Simulation summary

HSE06 predicts that the oxygen interstitial (O_i) in the vicinity of the SiO2–4H-SiC(11-20) interface (located 3.5 Å inside the amorphous SiO2 layer from interface 1, coordinated by 1 O + 1 Si at charge +1 and by 2 Si at charge -2) (remark: one site in one model; a metastable level; the defect moves or rebonds away from this site; not converged with the cell's size; this method missed its lab check; includes rebonding) has a mass-weighted structural difference between the equilibrium geometries in charge states 0 and -1 of 16.4 amu^½ Å.
harmonic transition-state theory on r2SCAN+rVV10//rev-vdW-DF2 predicts that the reaction Ir(cod)(Cp)* → Ir(cyclo[CCHCHCHCH])(cod)* + H* on Ir(211) precovered with 1.6 (Cp) per nm² (1.82 nm² cell, cod: 1,5-cyclooctadiene) (remark: the same calculation in rev-vdW-DF2 missed its lab check on clean surfaces' barriers; an adsorbate's ring lies on the surface, and has nearly left its metal; the barrier may be far too high, as the path may not begin at the reactant's lowest pose; may be too fast, as any rise to the separated fragments isn't counted) has a log10(k1/s⁻¹), forward step, T = 200 °C of 7.7, a log10(k1/s⁻¹), forward step, T = 300 °C of 8.5 and a log10(k1/s⁻¹), forward step, T = 400 °C of 9.2.
PBEsol gives diffusion of the interstitial O along the (101)[010] symmetric tilt grain boundary in θ-CuAl2 (remark: not checked against measurements; a lower structure of the clean boundary exists) a ΔE_seg (reference: same defect in bulk CuAl2, negative = segregation favored) of -0.51 eV.
r2SCAN+rVV10//rev-vdW-DF2 gives the dissociation of adsorbed CH3CHC into adsorbed CH2CHC and H on Si/Ti-terminated C54 TiSi2(131) (a < b < c setting) (remark: not checked against measurements) a ΔE_rxn (species adsorbed separately) of 0.14 eV.
HSE06 predicts that a Hf atom (bonded to 5 O at 1.89 to 2.19 Å; 2.8 Å into the amorphous HfO2 from the SiO2/HfO2 interface nearest the channel's lower face) in a stack of HfO2/SiO2 on strained Si0.75Ge0.25(001) lattice-matched in plane to Si (remark: one small model of the interface; the alloy is an ordered stand-in) has a Hf IAO charge (ground state) of 1.59 e.
B3LYP-D4/C-PCM gives the second transition state in the aqueous cleavage of the Si-O bond of Si(OH)F2-OH by H2F3⁻ (3 further explicit waters, etchant at 1 mol/L, associative path; at this point: H transfer) an internuclear distance of the scissile Si–O bond to the leaving group of 1.697 angstrom and a magnitude of the unstable-mode frequency of 497 cm⁻¹.
RPBE ΔSCF on r2SCAN+rVV10 geometries gives an N atom (in C12H31MoN4, which has no bond to the surface; bonded to C and Mo; one of 2 alike) of reacted Mo(NtBu)2(NMe2)2 (turned into C12H31MoN4 (with H from the slab, with no bond to the surface)) on H_fcc/Ru(0001) at θ_H = 1 (surface coverage 0.63 nm⁻²) (remark: its lab check passed, but had no case like this; other products may be lower; a charge-transfer final state, so the main line may lie higher) a N 1s core-level binding energy relative to EF (calibrated against one experimental peak) of 397.62 eV.
rev-vdW-DF2//r2SCAN+rVV10 gives the reaction N-H* + N-Ti(NH2)3* → (N)2Ti(NH2)2* + NH3 (condensation; following N-H* + TiCl4 → N-TiCl3* + HCl and then N-TiCl3* + NH3 → N-TiCl2(NH2)* + HCl and then N-TiCl2(NH2)* + NH3 → N-TiCl(NH2)2* + HCl and then N-TiCl(NH2)2* + NH3 → N-Ti(NH2)3* + HCl; the grafted Ti is bonded to one NH and one NH2 of the surface) on AlN(10-10) with every surface Al capped by one NH2 and every surface N by one H (simulation cell of area 0.93 nm²) (remark: not checked against measurements) an Ea of 0.39 eV and a reverse activation energy relative to the adsorbed products of 0.48 eV.
collision-limit rate theory on ωB97M-V//ωB97X-D3(BJ) gives the gas-phase ligand exchange Al(CH3CH(CH3)O)(CH3)2 + Ga(CH3)3 → Al(CH3)3 + Ga(CH3CH(CH3)O)(CH3)2 (remark: not checked against measurements; no saddle was found, and the real rate may be far lower) a decadic logarithm of an upper limit on the reaction rate constant in cm³ per molecule per second at 100 °C in the high-pressure limit of -18.0, a decadic logarithm of an upper limit on the reaction rate constant in cm³ per molecule per second at 200 °C in the high-pressure limit of -16.2, a decadic logarithm of an upper limit on the reaction rate constant in cm³ per molecule per second at 300 °C in the high-pressure limit of -15.0 and a decadic logarithm of an upper limit on the reaction rate constant in cm³ per molecule per second at 400 °C in the high-pressure limit of -14.2.
r2SCAN on PBEsol geometries predicts that W-site Ge at an edge dislocation with b ∥ ⟨100⟩ in W in Im-3m (Burgers vector b = ⟨100⟩, ξ = ⟨011⟩, glide on (011), linear defect density of 1 per 8.9 Å) (remark: this method missed its lab check) has a binding energy to the dislocation (positive = attractive) of 2.23 eV.
r2SCAN ΔSCF gives an O atom (neighbours Ga at 1.86 Å (which has 4 O), Ga at 1.90 Å (5 O), Zn at 1.96 Å (4 O); 3.1 Å from the defect) at an O vacancy holding two H (charge 0; as two H on metals; the missing O was bonded to 4 Zn; nearest metals Zn at 1.6 Å, Zn at 1.8 Å, Zn at 2.3 Å, Zn at 2.6 Å and Zn at 3.4 Å) in amorphous Ga-Zn oxide (Ga:Zn = 1:2) (remark: not checked against measurements; a learned potential made the glass) a ΔEB(O 1s) with respect to the pristine-film O average of -0.50 eV.
r2SCAN+rVV10//rev-vdW-DF2 gives HCO(ads) on Cl-precovered Rh(211) with an Cl areal density of 5.6 × 10^14 cm⁻² (A = 1.07 nm²) (remark: the same calculation in rev-vdW-DF2 missed its lab check on clean surfaces; the slab's lower magnetic state isn't used) an E_form (ref. CH4(g), H2O(g), H2(g)) of 1.74 eV and an adsorption energy difference from the bare surface (positive if weaker) of 0.78 eV.
PBEsol on HSE06 geometries predicts that a complex of oxygen-site carbon and hafnium-site titanium in o-HfO2 in Pca2_1 (charge +1, spin 1/2, on the O site with 3 Hf at a mean 2.10 Å, about C1 symmetry, nucleus: Ti with 6 O at 1.92 to 2.20 Å and 1 C at 1.94 Å, part of the defect, 1.94 Å from the atom with the most spin) (remark: transition-metal guests' couplings missed their lab check; this charge is never the stable one; the electron may be partly the host's own; the orbital term is left out, and may be large) has an axial component of the ⁴⁷Ti hyperfine tensor, (A∥ − a_iso)/2 of -4.18 MHz.
r²SCAN predicts that a complex of arsenic-site carbon and a hydrogen interstitial defect in CuAu-I ordered In0.5Ga0.5As in P-4m2 (In and Ga in alternate (001) planes (the real alloy is mostly random), charge 0, Cs symmetry, local vibrational mode: the 4th highest of 6) (remark: the structure may be metastable in r2SCAN) has a H→D isotope shift of the defect's harmonic vibrational frequency of -61.9 cm⁻¹, a harmonic H/D frequency ratio with the defect's H replaced by D of 1.121 and a ¹²C→¹³C isotope shift of the harmonic frequency for the defect's C atom of -18.2 cm⁻¹.
r²SCAN predicts that the recoil ejection of AlCl from the surface of α-phase Al2O3(0001), bare before modification, O replaced by 2 Cl, 2.9 per nm² (kick along the outward normal to the group fragment of 1 Al and 1 Cl as a whole with ligands that it shared with its neighbours, which has 3 Al-O and 1 Cl-Al bonds to the surface and whose Al lies 2.31 Å below the highest atom, 1.37 nm² cell at 0 K) has an avg. Bader charge (bonded O neighbors, pre-kick) of -1.66 e.
r2SCAN+rVV10 predicts that a neutral Mg atom on Ga's site in H-passivated GaP(001) with a 2×2 reconstruction (one hydrogen atom per dimer, 1.18 nm² surface cell) (remark: this method missed its lab check) has a segregation energy from the tenth atomic layer to the second atomic layer (negative if favourable) of -0.50 eV, a segregation energy from the tenth atomic layer to the fourth atomic layer (negative if favourable) of -0.40 eV, a segregation energy from the tenth atomic layer to the sixth atomic layer (negative if favourable) of 0.01 eV and a segregation energy from the tenth atomic layer to the eighth atomic layer (negative if favourable) of -0.06 eV.